Calculated properties

compound & system & theory & remark & energy of mixing from SnGeO4 and SnGeSe4 as such sheets [meV/atom] \\
\hline
Sn$_{2}$Ge$_{2}$Se$_{7}$O & two-dimensional (2D) nanosheet & PET-MAD-S 1.6 (machine-learned potential) & doubtful: the cell and its end members may not have kept one structure & 76.77 \\